First-principles data

HSE06 run on Si, cobalt interstitial defect adjacent to a substitutional germanium dopant, charge +1, spin 1, about C2v symmetry, nucleus: Si with 4 Si at 2.36 to 2.39 Å and 1 Co at 2.75 Å, 2.75 Å from the atom with the most spin, mean of 4 alike (remark: the isotropic part lacks core polarization) finished: ²⁹Si HFC A_xx (principal value of smallest magnitude) = -6.43 MHz, ²⁹Si hyperfine parameter A_2 (principal values ordered by magnitude) = -7.70 MHz, silicon-29 hyperfine interaction along the principal axis of strongest coupling = -9.21 MHz
HSE06 on r²SCAN geometries run on am-InGaZnO4, Ga atom (bonded to 5 O at 1.84 to 2.02 Å), undefected host, quenched structure no. 4 (remark: such values missed their lab check; a learned potential made the glass) finished: C_Q(⁷¹Ga) = -15.3 MHz
PBEsol ΔSCF on r²SCAN+rVV10 geometries run on α-cristobalite SiO2(101) surface with 2.4 OSi(CH3)3 and 2.4 OH groups per nm², surface O atom (bonded to H and Si, and to Hf of the adsorbate; 3.3 Å below the adsorbate-free surface's top heavy atom) beside intact adsorbed HfF4, adsorbate coverage of 0.61 per nm² (remark: its lab check passed, but had no case like this; one of several forms of this termination) finished: O 1s XPS peak position on a binding-energy scale zeroed at the adsorbate-free surface's vacuum level and calibrated with one measured line = 538.94 eV, O 1s relative binding energy (substrate line set to zero) = 1.72 eV
PBE0-D3(BJ)//ωB97X-D3(BJ) run on the gas-phase dissociative ionization e⁻ + TeF2 → TeF⁺ + F + 2 e⁻ (remark: not checked against measurements) finished: thermodynamic threshold energy at 0 K = 12.70 eV
optB88-vdW//rev-vdW-DF2 run on cyclo[CH2CH2CH2CHCH] adsorbed on Mo(321) (remark: the same calculation in rev-vdW-DF2 missed its lab check) finished: adsorbate binding energy (negative = attractive) = -1.86 eV, formation energy ΔE_f with respect to gaseous CH4 and H2 = 2.94 eV
r²SCAN+rVV10//rev-vdW-DF2 run on Al(CH3)ClF* → Al(CH3)Cl* + F* on the Al-terminated Al3Ti(110) surface (remark: this method puts whole depositions too far uphill) finished: reaction energy at infinite separation of the adsorbed species = 0.48 eV
r²SCAN with HSE06 band edges run on ordered In0.125Al0.875N (#8), substitutional gallium on the aluminum site, ordered alloy, Wyckoff position 2a, coordinated by 4 N at an average distance of 1.91 Å, chemical potentials referenced to the elemental phases (remark: not checked against measurements) finished: formation energy (E_F = E_g/2) = 1.90 eV, thermodynamically stable charge state at E_F = E_VBM + E_g/2 = 0.00 e
CCSD(T)//ωB97X-D3(BJ) run on gas-phase dissociation SiMe2(NCO) → SiMe(NCO) + CH3 (remark: not checked against measurements) finished: bond dissociation energy (BDE) at 0 K = 2.37 eV
HSE06 run on monoclinic HfO2, hydrogen interstitial defect adjacent to a fluorine interstitial defect, charge -1, spin 1/2, about C1 symmetry, nucleus: Hf with 7 O at 2.04 to 2.25 Å, 3.52 Å from the atom with the most spin (remark: hardly checked against measurements for such a metal; this charge is never the stable one; the orbital term is left out, and may be large; the isotropic part lacks core polarization) finished: ¹⁷⁷Hf HFC principal value A_ii (lowest in magnitude) = 11.3 MHz, ¹⁷⁷Hf HFC principal value A_ii (second largest in magnitude) = 12.3 MHz, ¹⁷⁷Hf principal hyperfine coupling constant (largest in magnitude) = 12.6 MHz
PBEsol run on Mo5Si3 (#140), random distribution of Si on the Mo sublattice, concentration 10% on the molybdenum sublattice, 6.2 per 100 sites overall finished: typical Si–Si nearest-neighbor distance = 2.45 Å, typical d_NN(Si→Mo) = 2.51 Å, typical Mo–Mo nearest-neighbor distance = 2.72 Å
HSE06 run on AlAs, substitutional potassium on the aluminum site (remark: may be too deep; not converged with the cell's size) finished: FWHM at 300 K of the luminescence from electron capture by a centre of charge 0 = 0.41 eV
LAK on r²SCAN geometries run on am-In2O3, O atom (bonded to 4 In at 2.11 to 2.19 Å), undefected host, quenched structure no. 4 (remark: such values missed their lab check; a learned potential made the glass) finished: nuclear quadrupole coupling constant C_Q of ¹⁷O = -1.16 MHz
LAK with a full core hole on r²SCAN geometries run on amorphous In-Ga-Zn-O (In:Ga:Zn = 1:3:2), O atom (of those within 4 Å) whose 1s level changes most at an O vacancy (charge +2) (remark: such values missed their lab check; a learned potential made the glass; some sites include a lasting rearrangement of the glass) finished: E_onset(defect) − E_onset(defect-free) for the O K edge of the same atom, averaged over the 5 sites bound to 2 Ga and 1 Zn = -0.54 eV, shift of the onset of the O K-edge absorption (relative to the same atom without the defect, mean over the 3 sites where it's bonded to 3 Ga) = -0.19 eV, shift of the onset of the O K-edge absorption (relative to the same atom without the defect, mean over the 3 sites where it's bonded to 1 In, 2 Ga and 1 Zn) = 0.35 eV, mean O K-edge XAS centroid shift over 16 sites, relative to the same atom in the defect-free structure = -0.09 eV, O K-edge XAS center-of-mass shift relative to the same atom with no defect (bottom of the range over 16 sites) = -0.67 eV, defect-induced shift of the O K-edge XAS centroid for the same atom (highest of 16 sites) = 0.43 eV
CCSD(T)//ωB97X-D3(BJ) run on the gas-phase dissociative electron attachment e⁻ + TaO2F → TaO2 + F⁻ (remark: not checked against measurements) finished: thermodynamic threshold energy at 0 K = 2.61 eV
r²SCAN+rVV10 run on Al2O3 (amorphous, 7.2 surface F per nm²), HfCl4 adsorbed, supercell area of 1.11 nm² (remark: includes a rearrangement of the surface; one patch of a glass that a learned potential made; the slab has a lower form) finished: change in the cell's dipole moment on adsorption (positive if its positive end points outward) = -0.32 e Å, zero-point correction to the adsorption energy, ΔE_ZPE = 0.04 eV, harmonic adsorption entropy at 250 °C and 1 bar = -192 J/(mol K)
r²SCAN on r²SCAN+rVV10 geometries run on Y dopant on the Hf site at the 180° (110) domain wall in orthorhombic Pca2_1 Hf0.5Zr0.5O2, with the tetragonal pattern reversed and the polar layers in register, cations ordered in planes that alternate along c, charge -1, defect at (0, 0, 0) of the non-polar parent's cell, one defect per 74 Å² of wall, wall moving with oxygen crossing the cation plane (remark: not checked against measurements; depends on the cell's width; uncorrected for its images' field, which can attract the wall) finished: E_a for domain-wall motion past the defect (overall, easy direction) = 0.337 eV, overall barrier to wall passage through the defect, higher-barrier direction = 0.380 eV